Calculated properties

Within SevenNet-0 (machine-learned potential), Ta<sub>8</sub>C<sub>5</sub> (R-3m, #166) (remark: without LO-TO splitting) is found to have a top zone-centre optical mode of 672 cm-1.

Within PBE+D3(BJ), WReS<sub>4</sub> (P-6m2, #187) is found to have a ΔH<sub>f</sub> of -0.65 eV atom⁻¹.

In<sub>6</sub>PNAs<sub>4</sub> (Pmm2, #25) (-2.4% biaxial strain in the (001) plane) was studied in DFT-PBEsol, where its E<sub>strain</sub> equals 7.807 meV per atom and its mean in-plane normal stress in the tension-positive convention equals -2.071 GPa.

AgCrSSe (R3m) (on the lattice of NaCrSSe) was studied in mBJ, where its maximum site-projected spin moment equals 2.853 μB.

HfFeH<sub>2</sub> (Cmmm, #65) was studied in MACE-MPA-0 (machine-learned potential), where its Hill shear modulus equals 57.17 GPa, its Young's modulus (Voigt–Reuss–Hill average) equals 155.9 GPa, its Voigt-Reuss-Hill Poisson ratio ν<sub>VRH</sub> equals 0.364, its longitudinal wave velocity of the polycrystalline aggregate equals 4.881 km s⁻¹, its aggregate shear-wave velocity V<sub>S</sub> equals 2.257 km s⁻¹ and its θ<sub>D</sub>^el equals 367.4 K.

Within MACE-MPA-0 (machine-learned potential), La<sub>2</sub>AgCuGe<sub>4</sub> (P-4m2, #115) is found to have a ΔH<sub>f</sub> of -0.43 eV atom⁻¹.

Within DFT-PBE, ScTlS<sub>2</sub> (P6<sub>3</sub>/mmc, #194) (+2.4% biaxial strain in the (10-10) plane, other dimensions held) is found to have a static dielectric constant κ of 46.9.

Within PET-OMat-S+D3(BJ) (machine-learned potential), Al<sub>4</sub>Sb<sub>3</sub>P (P-43m, #215) (-1% biaxial strain in the (001) plane) is found to have an E<sub>strain</sub> of 1.468 meV per atom and a mean in-plane normal stress in the tension-positive convention of -0.891 GPa.

Within HSE06@PBE, Zn<sub>2</sub>SeTe (R3m, #160) (-3% biaxial strain in the (0001) plane) is found to have a theoretical lowest direct bandgap of 1.224 eV. Experimentally, unstrained ZnSe0.5Te0.5 (alloy, F-43m) has a band gap of 2.12 eV.

Within DFT-PBEsol, Cu1 Mg1 O2 (Pmc21, #26) is found to have a magnetization M of 0.25 μB/atom.

NaLiCrO<sub>3</sub> (P1, #1) was studied in PBE+U, where its ΔH<sub>f</sub> equals -2.12 eV atom⁻¹.

Within DFT-PBEsol, HfWO<sub>5</sub> (I4mm, #107) is found to have a wavenumber of the lowest-lying optical phonon at the Brillouin zone centre (negative if imaginary) of -168.0 cm-1.

Within DFT-PBEsol, Ta2O5 (Pmmn) (+3% biaxial strain in the (100) plane) is found to have a lattice parameter a of 3.758 Å, a b-axis length of 13.40 Å, a c-axis length of 3.984 Å, a mass density of 7.313 g/cc, a mean nearest-neighbor separation of 1.896 Å and a distance from tantalum to the closest atom in its first coordination shell of 1.848 Å. Experiment gives unstrained Ta2O5 (phase not stated) a density of 8.2 g/cm³ (given as specific gravity).

SnSi<sub>7</sub>C<sub>4</sub>Ge<sub>4</sub> (P3m1, #156) (+1.6% biaxial strain in the (0001) plane) was studied in DFT-PBEsol, where its perpendicular strain ε<sub>⊥</sub> along the (0001) normal equals -0.647 %.

Within DFT-PBEsol, In2AsN (Cm) is found to have a cell volume per atom of 20.9 A^3/atom.

Within DFT-PBE, PbMoO<sub>3</sub>Se (Amm2, #38) is found to have a magnetization M of 0.00 μB/atom.

Co<sub>3</sub>Ag<sub>2</sub>Cu (P3m1, #156) (-1.6% biaxial strain in the (0001) plane) was studied in DFT-PBE, where its lattice parameter a equals 2.630 Å, its c-axis length equals 26.54 Å, its mass density equals 9.532 g/cc, its mean nearest-neighbor separation equals 2.537 Å, its distance from silver to the closest atom in its first coordination shell equals 2.630 Å and its d<sub>max</sub> from Ag to its first coordination shell equals 2.808 Å.

Within rigid-ion Morse (force field), MgZn<sub>3</sub>O<sub>4</sub> (I-42m, #121) (-0.75% biaxial strain in the (001) plane) is found to have an E<sub>strain</sub> of 0.320 meV per atom and a mean in-plane normal stress in the tension-positive convention of -0.594 GPa.

Within DFT-PBEsol, In<sub>3</sub>N<sub>2</sub>Sb (I-4m2, #119) is found to have a cell volume per atom of 20.7 A^3/atom.

NiCu<sub>8</sub>Al<sub>3</sub> (I-4m2, #119) was studied in DFT-PBEsol, where its mass density equals 7.559 g/cc, its mean nearest-neighbor separation equals 2.541 Å, its lattice parameter a equals 3.632 Å, its c-axis length equals 21.59 Å and its mean first-shell distance ⟨R⟩ for the Al site equals 2.672 Å.

KBiO2 (R-3m) was studied in DFT-PBE, where its theoretical lowest direct bandgap equals 1.719 eV.

SnGe (Pmma) (+0.8% uniaxial strain along [100]) was studied in DFT-PBEsol (remark: doubtful), where its electronic density of states near the Fermi level (within about 0.2 eV) equals 0.102 states/eV per atom.

Within DFT-HSE06, siderite (FeCO<sub>3</sub>) is found to have a maximum site-projected spin moment of 3.705 μB. Experiment gives FeCO3 (R-3c) an ordered moment of 5 μB (calcite type, for Fe, neutron diffraction).

InH<sub>2</sub>F (P4/mmm, #123) was studied in PET-MAD-S 1.6 (machine-learned potential), where its elastic stiffness c44 equals 9.43 GPa, its Voigt-Reuss-Hill Poisson ratio ν<sub>VRH</sub> equals 0.314, its longitudinal wave velocity of the polycrystalline aggregate equals 5.178 km s⁻¹, its aggregate shear-wave velocity V<sub>S</sub> equals 2.694 km s⁻¹ and its θ<sub>D</sub>^el equals 363.8 K.

Pb<sub>6</sub>SeS<sub>5</sub> (C2/m, #12) (+1.5% biaxial strain in the (010) plane) was studied in DFT-PBE, where its average electron effective mass equals 0.16 mₑ.

La<sub>3</sub>Pt<sub>3</sub>Sb<sub>4</sub> (I-43d, #220) was studied in DFT-r2SCAN, where its cell volume per atom equals 25.4 A^3/atom.

CsBiO<sub>3</sub> (Pm-3m, #221) (on the lattice of RbBiO3) was studied in DFT-PBEsol, where its mean nearest-neighbor separation equals 2.305 Å and its average nearest-neighbor distance at the 12-coordinate Cs site equals 3.010 Å.

MgMnSeTe (Pmm2, #25) was studied in PBE0, where its magnetization M equals 0.00 μB/atom.

Within DFT-PBE, BaNi<sub>2</sub>PAs (P4mm, #99) (spins ferromagnetic) is found to have a lattice parameter a of 3.954 Å, a c-axis length of 6.200 Å, a mass density of 6.177 g/cc and a mean nearest-neighbor separation of 2.518 Å.

In<sub>3</sub>P<sub>2</sub>As (P3m1, #156) was studied in DFT (LDA), where its compression modulus equals 66 GPa.

B<sub>2</sub>AlAs<sub>3</sub> (P3m1, #156) was studied in DFT-PBEsol, where its ΔH<sub>f</sub> equals 0.03 eV atom⁻¹.

Within DFT-PBE, L12 Fe3Ni (Pm-3m) is found to have a mass density of 8.082 g/cc, a mean nearest-neighbor separation of 2.542 Å, a lattice parameter a of 3.596 Å and an average nearest-neighbor distance at the 12-coordinate Ni site of 2.542 Å.